formula & space group & case & functional & remark & result \\
\hline
Au4In2Sb & R-3m & - & DFT-PBEsol & without LO-TO splitting & highest zone-center phonon 155 cm-1 \\
chalcopyrite BeGeN$_2$ & - & (110) surface, 8.9 Å thick film & DFT-PBEsol & - & surface energy 2.27 J/m2 \\
Fe$_2$Ge & - & (10-10) surface slab, about 11 Å thick, with platinum in place of the outermost iron & DFT (r2SCAN) & - & magnetic moment 1.36 μB/atom \\
InSiTe$_3$ & #162 & manganese on the tellurium site ($\mathrm{Mn_{Te}}$), 1 of 18 replaced & TASK & - & net spin moment of the cell 3.017 μB; largest spin moment on one atom 4.104 μB \\
MgRh$_2$Zn$_3$ & #11 & (010) surface, 6.0 Å thick film & DFT (r2SCAN) & - & surface energy 1.59 J/m2 \\
TiNbAl6 & P4/mmm & - & DFT (LDA) & doubtful: it includes the strain energy of another functional's geometry & energy of mixing from TiAl3 and NbAl3 in the Pm-3m structure -0.426 meV/atom \\
Ba$_2$RuAlO$_6$ & #166 & neutral ruthenium on the aluminum site ($\mathrm{Ru_{Al}}$) (site 2 of 2), supercell size: 40 atoms & DFT (r2SCAN) & not the ground state; doubtful & net spin moment of the cell 11 μB; largest spin moment on one atom 1.690 μB \\
KLiO & #64 & (001) surface, 12.8 Å thick film & DFT (r2SCAN) & - & surface energy 0.94 J/m2 \\
GaAlPSb & #8 & (010) surface, 8.2 Å thick film & hybrid DFT (HSE06) & - & ionization potential 5.26 eV \\
ThP$_2$S$_6$ & #84 & (100) surface, 13.9 Å thick film & PET-OMat-S+D3(BJ) (machine-learned potential) & - & surface energy 0.34 J/m2 \\
InFeTa$_2$O$_8$ & #8 & - & hybrid DFT (HSE06) & - & theoretical band gap 3.41 eV \\
V$_2$Fe$_3$Al & #123 & - & PET-OMat-S (machine-learned potential) & - & formation energy -0.29 eV/atom \\